DFT results

## La2YMgC (P4/mmm)
r²SCAN results
occupation n_5d per La atom: 2.3
normalized first moment of the occupied La 5d projected density of states about EF: -1.25 eV
occupation n_4f per La atom: 0.1
normalized first moment of the occupied La 4f projected density of states about EF: -1.04 eV
occupation n_4d per Y atom: 1.9
occupation n_2p per C atom: 3.3

## Ta4SiSe8 (F-43m)
r²SCAN results
occupation n_5d per Ta atom: 4.0
normalized first moment of the occupied Ta 5d projected density of states about EF: -3.18 eV
occupation n_3p per Si atom: 2.2
occupation n_4p per Se atom: 4.4
normalized first moment of the occupied Se 4p projected density of states about EF: -4.24 eV

## Pd2CuGa (I4/mmm)
r²SCAN results
occupation n_4d per Pd atom: 9.3
normalized first moment of the occupied Pd 4d projected density of states about EF: -3.50 eV
occupation n_3d per Cu atom: 9.8
normalized first moment of the occupied Cu 3d projected density of states about EF: -2.65 eV
occupation n_4s per Ga atom: 1.2
normalized first moment of the occupied Ga 4s projected density of states about EF: -7.27 eV

## HfCrGe (Pnma)
r²SCAN results
occupation n_5d per Hf atom: 3.1
normalized first moment of the occupied Hf 5d projected density of states about EF: -2.28 eV
occupation n_3d per Cr atom: 5.0
normalized first moment of the occupied Cr 3d projected density of states about EF: -1.99 eV
occupation n_4s per Ge atom: 1.3
normalized first moment of the occupied Ge 4s projected density of states about EF: -9.48 eV